First-principles data

Crystal  Space group  System  Theory  Ionisation energy [eV]
WMoS2Se2  Cm, #8  free-standing 2D crystal, 2-layer-thick film  PBE+D3(BJ)  5.12